DFT results

Calculations on orthorhombic ordered Cd0.5Zn0.5Se0.5Te0.5 in I212121 (at 6 GPa) with PBEsol (remark: without LO-TO splitting) yield a highest-frequency Γ mode without LO–TO splitting of 243 cm^-1.
Calculations on orthorhombic CoNi2IrAl4 in Pmmm with r²SCAN yield an intrinsic resistivity at 300 K of 11.7 micro-ohm cm.
With PBEsol, we obtain for tetragonal Sr2ZnSe2F2 in P-4m2 (remark: doubtful) a direction-averaged hole mass m_h (harmonic mean) of 0.700 m_0.
Calculations on tetragonal VAu4 in I4/mmm (biaxial ε_∥ = +3%, (001) plane) with MACE-MPA-0 (machine-learned potential) yield a lowest zone-centre optic mode frequency (negative when imaginary) of 46.45 cm^-1.
With PBEsol, we obtain for PbSeS in Pmn21 (remark: doubtful: the cell and its end members may not have kept one structure) a ΔH_mix relative to PbSe2 (Pnnm) and PbS2 (Pnnm) of 9.158 meV/atom.
Calculations on Cd2HgZnSe3S in Pmm2 (+2.4% biaxial strain in the (001) plane, other dimensions held) with PBEsol yield a lowest zone-centre optic mode frequency (negative when imaginary) of 29.55 cm^-1.
Calculations on rock-salt CaTe (biaxial ε_∥ = -3.6%, (001) plane) with PBEsol0 yield a calculated min. direct gap of 3.926 eV.
Calculations on rhombohedral ordered Si2.5Ge0.5P4 in R-3m with WC yield a heat of formation of 0.01 eV/atom.
With DD-PBE0, we obtain for ScSBr in C2/m a calculated min. direct gap of 4.477 eV.
With r²SCAN, we obtain for tetragonal LaCu2Au in P4/mmm a mean atomic volume of 20.3 Å3/atom.
Calculations on hexagonal Nb4ZnGaC2 in P-6m2 with PBEsol yield a mean atomic volume of 14.2 Å3/atom.
With HSE06, we obtain for tetragonal YRu2GeSi in I4mm (biaxial ε_∥ = +3%, (001) plane) (remark: doubtful: the average over energy may be far from the value at the Fermi level itself, and can even change the other way) an electronic DOS in a window of about ±0.2 eV centered on the Fermi energy of 0.359 states/eV per atom.
Calculations on monoclinic ordered Zr0.5Ti0.5Ge0.5Si1.5 in C2 with PET-OMat-S (machine-learned potential) (remark: without LO-TO splitting) yield a highest-frequency Γ mode without LO–TO splitting of 377 cm^-1.
With LDA, we obtain for orthorhombic W3Mo6MnCr2 in Imm2 an electronic DOS in a window of about ±0.4 eV centered on the Fermi energy of 0.806 states/eV per atom.
Calculations on Al5As2Sb3 in Imm2 with r²SCAN yield a lowest zone-centre optic mode frequency (negative when imaginary) of 61.34 cm^-1, a mean κ_lat (T = 300 K) of 38.70 W m-1 K-1 and a direction-averaged lattice contribution to the thermal conductivity at room temperature with every element isotopically pure of 39.70 W m-1 K-1.
With PBEsol, we obtain for rhombohedral Y2Ir3Cu in R-3m an electronic DOS in a window of about ±0.2 eV centered on the Fermi energy of 0.745 states/eV per atom, an arithmetic mean of the Voigt and Reuss shear moduli of 73.59 GPa, a VRH-averaged elastic modulus E of 195.2 GPa, a C11 of 311.4 GPa, a C12 of 149.2 GPa and a C13 of 119.5 GPa.
With HSE06, we obtain for orthorhombic MgZr3N in Pmmm a heat of formation of -0.77 eV/atom.
Calculations on trigonal Be6S5O in P31m (biaxial ε_∥ = -0.8%, (0001) plane) with HSE06+BSE yield a real part of the complex refractive index at 589 nm with excitonic effects of 2.431.
Calculations on tetragonal Rb2NbSeBrCl4 in I4mm with r²SCAN+D3(BJ)-ATM yield a one-third of the trace of the high-frequency dielectric tensor of 3.543 and an orientationally averaged refractive index in the long-wavelength limit of 1.882.
With HSE03+SOC, we obtain for orthorhombic MgTaIr2 in Pmmm a calculated energy gap of 0.00 eV.
With MACE-MPA-0 (machine-learned potential), we obtain for tetragonal In3SbSe2 in I4/mmm (+2.4% uniaxial deformation along [110], cell otherwise fixed) a lowest zone-centre optic mode frequency (negative when imaginary) of -36.31 cm^-1.
With r²SCAN, we obtain for tetragonal BaMnSn in P4/nmm (remark: doubtful: it includes the strain energy of another functional's geometry) a heat of formation of -0.55 eV/atom.
Calculations on tetragonal Sc2HfNbGe2 in P-4m2 with HSE06 yield a heat of formation of -0.74 eV/atom.
With PET-MAD-S 1.6 (machine-learned potential), we obtain for rhombohedral Sr2PtPd3 in R-3m an arithmetic mean of the Voigt and Reuss shear moduli of 36.06 GPa, a VRH-averaged elastic modulus E of 95.68 GPa, a C11 of 142.3 GPa, a C12 of 68.12 GPa, a C13 of 61.08 GPa and a C33 of 163.8 GPa.
Calculations on MgMnPt2 in Pmmm (at 1.5 GPa) with r²SCAN yield an electronic DOS in a window of about ±0.4 eV centered on the Fermi energy of 0.286 states/eV per atom, a highest phonon frequency at q = 0 for the cell used in the calculation of 305.6 cm^-1 and a largest local spin magnetic moment μ_spin of 4.194 Bohr magnetons.
With LDA, we obtain for tetragonal Rb2MoI4Br2 in I4/mmm a mean atomic volume of 33.7 Å3/atom.
With DD-RSH-CAM+SOC, we obtain for Zn2SnSiAs4 in I-4 a calculated min. direct gap of 1.306 eV.
With r²SCAN, we obtain for monoclinic Ba3Sr3AsP2Br3 in Cm a low-frequency dielectric constant of 12.2.
Calculations on hexagonal PdNiP in P-62m with HSE06 yield a mean atomic volume of 12.3 Å3/atom.
With optB88-vdW, we obtain for cubic Hf6AuSn in Pm-3 an electronic DOS in a window of about ±0.4 eV centered on the Fermi energy of 0.842 states/eV per atom.
As measured, GeTe2 (phase not stated) has an optical gap of 0.82 eV (film, annealed at 100 °C, partly crystallised, Tauc plot). With DD-r²SCANH, we obtain for orthorhombic GeTe2 in Fdd2 (biaxial ε_∥ = +3%, (001) plane) a calculated energy gap of 1.51 eV.
Calculations on tetragonal ScCoNiB2 in I-4m2 with WC yield a heat of formation of -0.66 eV/atom.